Calculated properties

We ran r2SCAN+SOC on C4 Si1 Ti2 V1 [No. 156] and found that its electronic density of states near the Fermi level (within about 0.2 eV) is 0.408 states/eV per atom.